borosilicate glass with an atomic ratio B:Si = 4:15 (modeled as Si30B8O72), one HF molecule, at one cell's bottleneck, in a ring of 8 Si and 8 O atoms, centred 1.85 Å from the nearest atom of the undisturbed glass, closest contact H to O 1.63 Å
functional: r2SCAN+rVV10
remark: the glass is a bond-switching model
distance covered in the barrier-crossing hop: 2.5 Å
Δr_max of the glass atoms (initial to final state of the jump): 0.4 Å
diffusion barrier of that individual hop from its less stable site, with coarser settings: 0.06 eV
diffusion barrier of that individual hop from its more stable site, with coarser settings: 0.13 eV

MgZn7Se8 (F-43m), interstitial Ag, an ordered alloy, with the pure elements as reservoirs
functional: rev-vdW-DF2 with HSE06 band edges
remark: a lower state may be missing; not checked against measurements
formation energy for E_F in the middle of the band gap: 1.52 eV
ground-state defect charge for E_F − E_V = E_g/2: 1 e

cubic Y2O3 (Ia-3), (V_{O} + N_{O}) complex, charge +2, spin 1/2, about C1 symmetry, nucleus: O with 4 Y at 2.16 to 2.35 Å, 3.13 Å from the atom with the most spin
functional: PBEsol on HSE06 geometries
isotropic part of the ¹⁷O hyperfine tensor: -0.71 MHz
axial component of the ¹⁷O hyperfine tensor, (A∥ − A_iso)/2: -1.95 MHz
¹⁷O quadrupole coupling constant: -1.02 MHz
Voronoi spin population of the atom: 0.015 electrons

amorphous indium zinc oxide with an atomic In:Zn ratio of 5:1, In atom (bonded to 5 O; to 6 O without the defect; 2.50 Å from the defect) at interstitial H (charge -1; as a hydroxyl; nearest metals In at 2.5 Å, In at 2.5 Å, In at 2.6 Å, In at 2.9 Å and In at 2.9 Å)
functional: LAK on r2SCAN geometries
remark: such values missed their lab check, which had only other elements; a learned potential made the glass; the structure isn't a minimum in HSE06; it may ionize in a larger cell; metals trap two of the electrons, and in HSE06 such forms are almost never as stable as charge +1; includes a lasting rearrangement of the glass
C_Q(¹¹⁵In): -214 MHz

β-Ga2O3, (O_{i} + In_{Ga}) complex, ground-state structure at each charge state q
functional: HSE06
remark: the pair may not be bound; the supercell may bias an open shell's anisotropy; not checked against measurements
gradient of formation energy against tensile biaxial strain, (001) plane, charge +1, p-type limit (E_F at VBM): -251 meV/%
rate of change of formation energy with axial tensile strain, stress applied along [100] only, charge +1, electron chemical potential at the valence band maximum: -38 meV/%

hydroxylated hexagonal La2O3(0001), with 10.0 OH per nm², Al atom (in AlCl2; bonded to 2 Cl, and to 2 O of the surface) of the adsorbed product of the step O-H* + AlCl3 → O-AlCl2* + HCl, coverage 0.83 per nm²
functional: r2SCAN ΔSCF on r2SCAN+rVV10 geometries
remark: its lab check passed, but had no case like this; one of several forms of this termination; the surface is metastable, as it has a lower form; its calibration, in a metal, may not carry over; the product may have lower forms; a little less sure, as it converged slowly
Al 2p3/2 binding energy (referenced to the vacuum level of the adsorbate-free surface, calibrated to one measured line): 77.86 eV

Ni2Si (Pnma), unsupported (100) film with a thickness of 0.74 nm, made, atomic layers: 18, termination: Ni on both faces, as-cut spacing to next Ni layer: 0.63 Å
functional: PBEsol on rescaled r2SCAN geometries
remark: this method missed its lab check on elements' work functions
WF: 4.76 eV

Ni(dmap)2 adsorbed on Ni/Si-terminated NiSi(111) precovered with 10.4 O per nm², 1.54 nm² cell, dmap: 1-dimethylamino-2-propoxide
functional: rev-vdW-DF2
remark: the surface itself rearranges; the layer rearranges into a lower form than its reference; an adsorbed state may be short-lived; the layer has a lower arrangement that the search missed; may include a further rebuilding of the surface
net Bader charge of the adsorbate: -0.64 e
adsorption-induced work function change: -2.03 eV
wavenumber of the stiffest harmonic adsorbate mode: 3098 1/cm

interstitial O near the a-SiO2/a-InGaZnO4 interface in structure model 2, distance to interface 2 = 5.2 Å, in a-InGaZnO4, CN(O) = 1 at q = +2, CN(Si) = 1 and CN(Zn) = 2 at q = -2, E_F - E_VBM(a-InGaZnO4) = 0, μ referenced to O2 molecules
functional: r2SCAN
remark: one site in one model; the defect moves or rebonds away from this site; not checked against measurements
E_f (q = 0): 1.07 eV

single-layer MoS2 with an amorphous HfO2 overlayer, Mo atom (bonded to 5 S at 2.35 to 2.40 Å; 2.4 Å from the defect's centre; 3.0 Å into the monolayer MoS2 from the other interface) at an S vacancy (charge -1; spin moment 1 μB; 1.5 Å into the monolayer MoS2 from the interface) in a stack
functional: HSE06 ΔSCF on HSE06+D3(BJ) geometries
remark: atoms' shifts narrowly missed their lab check; one small model of the interface; the mean of any spin-split line
Mo 3d CLS referenced to the mean line inside the monolayer MoS2 without the defect: -0.87 eV

boundary diffusion of Ir in hcp Ru along the (11-21)[1-100] symmetric tilt boundary
functional: RPBE
remark: the same calculation in r2SCAN missed its lab check
migration energy of the Ir–vacancy pair on Ru sites along [1-100]: 1.35 eV
migration energy of the Ir–vacancy pair on Ru sites along [11-2-6]: 1.37 eV

amorphous indium zinc oxide with an atomic In:Zn ratio of 1:3, O atom (neighbours Zn at 1.91 Å (which has 4 O), Zn at 1.91 Å (4 O), In at 2.05 Å (6 O)), quenched structure 6, no defects, broadening of 1 eV, energy axis shifted so the ZnO peak matches experiment
functional: LAK with a full core hole on r2SCAN geometries
remark: not checked against measurements; a learned potential made the glass
cross section at the 1st of 2 maxima in the O K-edge NEXAFS spectrum: 0.61 Mb
X-ray absorption cross-section σ at the 2nd of 2 O K-edge peaks: 0.85 Mb

luzonite-type Ga0.75Al0.25As, Ta_{Ga}, ordered alloy
functional: r2SCAN with HSE06 band edges
lowest charge state that is stable: 0.00 e

pristine Co(0001), ordered monolayer of the carboxylic acid C13H23F3O2 (R-COOH → RCOO* + ½ H2, R = 12,12,12-trifluorododecyl), Γ = 4.76 molecules nm⁻², 1/cell
functional: optB88-vdW on rev-vdW-DF2 geometries
remark: this kind of calculation missed its lab check; such changes were mostly too negative; noisy by about 0.05 eV
overlayer-induced change in work function ΔW: 0.04 eV

amorphous SiO2 slab bearing 4.1 OH per square nanometer of surface, band of the bend of OH bonded to Si (the higher in wavenumber of 2 such; one mode per cell) at the reacting site after the step O-H* + O-Hf(OH)3* → (O)2Hf(OH)2* + H2O (earlier: HfCl4 binds at O-H and loses Cl as HCl, then H2O replaces the grafted group's Cl with OH, releasing HCl (three times)), cell area 1.5 nm²
functional: rev-vdW-DF2
remark: such values missed their lab check in r2SCAN+rVV10; one small patch, and a learned potential made the glass; the product may have lower forms
harmonic normal-mode frequency: 1119 1/cm

isolated slab with 6 metal-atom layers built from bulk non-polar Pbcn Hf0.5Zr0.5O2 in the (100) orientation, Miller indices referred to a 4.9 × 5.7 × 5.2 Å cell, alternating Hf and Zr planes, under -3% biaxial strain, clean surfaces
functional: one-shot HSE06 on r2SCAN+rVV10 orbitals and geometries
remark: not checked against measurements; it may have no barrier to the lower form; only metastable
surface formation energy (mean of both faces, relative to the equally strained crystal): 2.02 J m⁻²
excess energy over the strain-free bulk monoclinic polymorph (P21/c): 715.4 meV per cation

cubic diamond (C), (Si_{C} + N_{C}) complex, charge state -1, Cs symmetry
functional: PBEsol at r2SCAN's lattice
mean N–C distance (defect N to 2 C neighbours): 1.380 Å
bond length r(Si–N) in the defect centre: 1.628 Å

GeSe in non-crystalline form, one H2O molecule, at one cell's bottleneck, in a ring of 8 Ge and 6 Se atoms, centred 2.29 Å from the nearest atom of the undisturbed glass, closest contact O to Ge 2.09 Å
functional: r2SCAN+rVV10
remark: not checked against measurements; a learned potential made the glass; a lower path may be missing
bottleneck energy of the easiest permeation path through the glass, relative to the permeant in vacuum: 0.54 eV
diffusion barrier (highest point on the lowest-barrier path through the glass, relative to the lowest-energy site): 1.08 eV
ZPE correction to the activation energy of permeation: 0.06 eV

α-Al2O3 (R-3c), Mn_{Al}, charge -1, spin 5/2, about C3 symmetry, nucleus: Al with 6 O at 1.83 to 2.02 Å, 2.82 Å from the atom with the most spin, mean of 3 alike
functional: PBEsol on HSE06 geometries
²⁷Al C_Q: 1.86 MHz
Voronoi spin population of the atom: 0.002 electrons

reaction HfH(cyclo[CCHCHCHCH])Cp(NH)* → HfH(cyclo[CCHCHCHCH])(NH)* + (Cp)* on Hf/N-terminated HfN(100)
functional: harmonic transition-state theory on r2SCAN+rVV10//rev-vdW-DF2
remark: the same calculation in rev-vdW-DF2 missed its lab check on barriers; the saddle has no imaginary mode on a rigid slab; the barrier may be too low, as DFT didn't follow the whole path
log10 k_f(200 °C) in s⁻¹: 2.8
log10 k_f(300 °C) in s⁻¹: 4.4
log10 k_f(400 °C) in s⁻¹: 5.6
lg(k_rev/s⁻¹) at 300 °C, site-normalised, unit coverages: 4.1

gaseous TeCl(OtBu), name: (tert-butoxo)chlorotellurium
functional: binary-encounter-Bethe (BEB) theory on Hartree-Fock orbitals with an ωB97M-V threshold
remark: this method missed its lab check
peak electron-impact TICS: 19.3 Å²

polar orthorhombic (Pca21) ZrO2 with Tm on 6.25% of the cation sites and compensating vacancies on 1.56% of the O sites, stress-free, one quasi-random Zr30Tm2O63 cell, single domain, axis 1 the long one and 3 along the polarization as counted from fluorite
functional: PBEsol
remark: not checked against measurements
piezoelectric stress constant e33: -1.36 C/m2
piezoelectric stress constant e31: -1.14 C/m2
piezoelectric stress constant e32: -1.63 C/m2
piezoelectric stress constant e15: -0.18 C/m2
piezoelectric stress constant e24: 0.76 C/m2

gaseous GeMe3(NHMe), name: trimethyl(methylamino)germane
functional: G0W0@ωB97X-D3(BJ)//ωB97X-D3(BJ)
remark: not checked against measurements
electron binding energy of occupied level 10, numbered downward from the highest with degenerate levels taken together: 21.3 eV
electron binding energy of occupied level 11, numbered downward from the highest with degenerate levels taken together: 22.0 eV
electron binding energy of occupied level 12, numbered downward from the highest with degenerate levels taken together: 22.9 eV
electron binding energy of occupied level 13, numbered downward from the highest with degenerate levels taken together: 26.7 eV

Hf at the Σ5 (001) twist GB in bcc Mo, most stable site, solute coverage of 1 atom per 0.99 nm²
functional: r2SCAN
d_min(Hf-Mo) at the Hf solute: 2.75 Å
Q_Bader(Hf solute): 1.29 e
Hf solute Voronoi volume: 18.3 Å³

Si vacancy near the interface of a HfO2/SiO2 stack on Si(001), 1.7 Å into the Si from interface 1, upper (001) face of Si against SiO2, site bonded to 4 Si, E_F at the Si VBM, vs. Si
functional: r2SCAN
remark: one site in one model; includes a wider rearrangement of the stack; not checked against measurements
E_f (q = 0): 3.39 eV
E_f (q = -1): 3.78 eV

Ge(111) surface with each topmost Ge atom bonded to one H atom, etch step (*Ge)GeH2(OH) + HF(g) → *GeH + GeH2F(OH)(g) (HF breaking the last Ge-Ge back bond), 1.25 nm² surface cell
functional: r2SCAN+rVV10
new Ge-H bond length in the product: 1.54 Å

aqueous conversion of [Zr(C7H3NO4)(OH)2(H2O)2] (pentagonal bipyramidal, singlet, ligand bound by 2 carboxyl O and 1 ring N) to [Zr(C7H3NO4)(OH)2(H2O)3] (dodecahedral, singlet, ligand bound by 2 carboxyl O and 1 ring N), balanced by liquid water; ligand, in any protonation state: dipicolinate
functional: PBE0-D3(BJ)/SMD//B3LYP-D4 with no outer waters
remark: not checked against measurements
change in standard Gibbs free energy at 25 °C: 26.6 kJ mol⁻¹

VN (P-6m2), vacancy-assisted Rh migration, substitutional on the N site, paired with a N vacancy, chemical potentials limited by the elemental phases or spontaneous vacancy formation, competing compounds neglected
functional: optB86b-vdW on r2SCAN geometries
remark: the same calculation in r2SCAN missed its lab check; may not be converged with the cell's size; an upper bound; diffusion in real samples may be far faster
activation energy of diffusion with equilibrium vacancies, V-rich: 3.54 eV
activation energy of diffusion with equilibrium vacancies, N-rich: 6.27 eV

WC (P-6m2), Rh_{W}
functional: PBEsol on r2SCAN geometries
remark: not checked against measurements
defect formation energy of dissolved Rh, chemical potentials fixed by bulk Rh and bulk W: 2.14 eV

hydroxylated monoclinic ZrO2(001) surface bearing 7.5 bridging OH per nm², reaction O-TiCl3* + H2O → O-TiCl2(OH)* + HCl (co-reactant's ligand exchange; following O-H* + TiCl4 → O-TiCl3* + HCl; the grafted Ti is bonded to two O and one OH of the surface), 1.07 nm² supercell
functional: transition-state theory on rev-vdW-DF2//r2SCAN+rVV10
remark: r2SCAN+rVV10 missed its lab check on barriers; a lower path may exist; the barrier may be largely the molecule's release from another site
decadic logarithm of the rate of passage over the barrier (s⁻¹ per empty site) starting from gas at 1 Torr and 200 °C: -4.2
decadic logarithm of the rate of passage over the barrier (s⁻¹ per empty site) starting from gas at 1 Torr and 300 °C: -3.3
decadic logarithm of the rate of passage over the barrier (s⁻¹ per empty site) starting from gas at 1 Torr and 400 °C: -2.7
log_10 k(100 °C) for barrier crossing by the adsorbed reactant (k in s⁻¹): -8.5
log_10 k(200 °C) for barrier crossing by the adsorbed reactant (k in s⁻¹): -4.1
log_10 k(300 °C) for barrier crossing by the adsorbed reactant (k in s⁻¹): -1.2

the reaction WOF4* → WF4* + O* on Si-terminated tetragonal WSi2(112) precovered with 6.4 Cl per nm², 1.24 nm² cell
functional: RPBE//rev-vdW-DF2
remark: the layer has a lower arrangement that the search missed; the saddle has no imaginary mode on a rigid slab; the surface itself rearranges; may include a further rebuilding of the surface
apparent activation energy relative to the gas-phase reactant: 3.21 eV

ordered Ga0.875Al0.125As (F-43m), Na_{Al}, ordered alloy
functional: HSE06
d_NN(Na–As) at q = 0: 2.66 Å
displacement of Na from the lattice site in charge state 0: 0.43 Å
d_NN(Na–As) at q = -1: 2.62 Å
displacement of Na from the lattice site in charge state -1: 0.45 Å
d_NN(Na–As) at q = -2: 2.58 Å
displacement of Na from the lattice site in charge state -2: 0.05 Å